First-principles data

Pt2FeNi2Si2 (space group C2/m) was studied in AM05 (remark: doubtful: it includes the strain energy of another functional's geometry), where its mixing enthalpy with respect to C2/m Pt2Ni3Si2 and C2/m Pt2Fe3Si2 equals 34.62 meV/atom.
Within HSE, Pt2Fe2NiSi2 (space group Cm) (remark: doubtful: the cell and its end members may not have kept one structure) is found to have a mixing enthalpy with respect to C2/m Pt2Ni3Si2 and C2/m Pt2Fe3Si2 of -15.46 meV/atom.